VNbS₂Se₂, 2D sheet
functional: MACE-MPA-0 (machine-learned potential)
remark: doubtful: the cell and its end members may not have kept one structure
mixing energy relative to isostructural VSSe and NbSSe sheets: 15.22 meV per atom